DFT results

SnAl3V12 (space group Fm-3)
functional: HISS
remark: doubtful: the cell and its end members may not have kept one structure
ΔE_mix vs. Pm-3n V3Sn and Pm-3n V3Al: 35.58 meV/atom